{"formula": "clean p(2×2)-reconstructed Si(100) surface with asymmetric (buckled) dimers after uptake of 0.8 S atoms/nm²", "case": "removal of one surface atom as SiS(g), 1.18 nm² supercell", "xc": "HSE06//r²SCAN+rVV10", "remark": "not checked against measurements; an upper bound", "ΔE_removal at the most favorable site found, with any ligands drawn from the surface [eV]": 4.77}
{"formula": "Br-exchanged Ge(111):H (one H per top Ge atom) with 7.2 H per nm² converted to Br", "case": "removal of one surface atom as GeBr(g), 1.25 nm² supercell", "xc": "r²SCAN+rVV10", "remark": "not checked against measurements; an upper bound", "ΔE_removal at the most favorable site found, with any ligands drawn from the surface [eV]": 4.72}
{"formula": "initially bare tetragonal SrTiO3(001), SrO-ended, after replacing 7.4 O per nm² by 2 Cl each", "case": "removal of one surface atom as SrCl2(g), 1.21 nm² cell", "xc": "RPBE//r²SCAN+rVV10", "remark": "not checked against measurements; a rebuilt layer, which a real surface needn't reach; an upper bound", "ΔE_removal at the most favorable site found, with any ligands drawn from the surface [eV]": 2.89}
{"formula": "(11-20) face of 4H-SiC, initially bare, after uptake of 7.5 Cl per square nanometre", "case": "removal of one surface atom as SiCl4(g), 1.07 nm² supercell", "xc": "rev-vdW-DF2//r²SCAN+rVV10", "remark": "not checked against measurements; an upper bound", "ΔE_removal at the most favorable site found, with any ligands drawn from the surface [eV]": 2.86}
{"formula": "initially bare Si0.5Ge0.5(100)-p(2×2) with buckled dimers after adsorption of 3.3 Cl per nm²", "case": "removal of one surface atom as SiCl(g), 1.23 nm² supercell", "xc": "HSE06//r²SCAN+rVV10", "remark": "not checked against measurements; an upper bound; one random arrangement of the alloy", "ΔE_removal at the most favorable site found, with any ligands drawn from the surface [eV]": 4.56}
{"formula": "a-Si3N4 with F and NH in a rearranged structure, after N → 3 F exchange at 5.2 N per nm²", "case": "removal of one surface atom as SiF4(g), 1.16 nm² supercell", "xc": "rev-vdW-DF2//r²SCAN+rVV10", "remark": "not checked against measurements; a rebuilt layer, which a real surface needn't reach; an upper bound; one patch of a glass that a learned potential made", "ΔE_removal at the most favorable site found, with any ligands drawn from the surface [eV]": 2.27}